{"formula": "α-cristobalite SiO2(101) slab with 4.9 single Si–OH groups per square nanometer of surface", "case": "reaction In-O-H* + Sn(NMe2)4 → In-O-Sn(NMe2)3* + HNMe2 (next cycle's ligand exchange; following O-H* + InMe3 → O-InMe2* + CH4 and then O-InMe2* + H2O → O-InMe(OH)* + CH4 and then O-InMe(OH)* + H2O → O-In(OH)2* + CH4; the grafted In is bonded to one O and one OH of the surface), 1.63 nm² surface cell", "xc": "r2SCAN+rVV10", "remark": "this method missed its lab check on barriers; a barrierless path may exist; a higher saddle may lie on the way; a lower path may exist; the starting surface has a lower form", "reaction barrier with respect to the adsorbed initial state [eV]": 0.61, "energy of the transition state with respect to the infinitely separated reactants [eV]": -1.68, "E(TS) − E(adsorbed products) [eV]": 0.64, "overall ΔE‡ including the desorption step (greatest rise from any state to any that follows it) [eV]": 0.79}